At the PET-OMat, anharmonic (SCPH), static frequency at 300 K, on a structure that the potential relaxed and DFT didn't level, Ca3 Cu8 O11 (P2/m) (temperature: 300) shows a static frequency of the lowest-lying zone-centre optic mode at 300 K by SCPH with a machine-learning interatomic potential of 29 cm^-1.
According to PET-OMAD, anharmonic (SCPH), static frequency at 300 K, on a structure that the potential relaxed and DFT didn't, Cd1 F4 Na4 O1 (P4/mmm) (temperature: 300) has a static frequency of the lowest-lying zone-centre optic mode at 300 K by SCPH with a machine-learning interatomic potential of 37 cm^-1.